Calculated properties

[HSE06] C interstitial near the SiO₂/4H-SiC(1-100) interface, 0.9 Å into the 4H-SiC from interface 1, bonded to 3 C at charge +2, bonded to 3 C + 1 Si at charge -4 (remark: one site in one model; the defect moves or rebonds away from this site): net spin moment (charge state +1) = 1 μB, length of the C atom's shortest bond, to C (charge state +1) = 1.473 Å, intrinsic atomic orbital (IAO) charge of the C atom (charge state +1) = 0.19 e, largest Hirshfeld spin of one atom, on Si (charge state +1) = 0.54 μB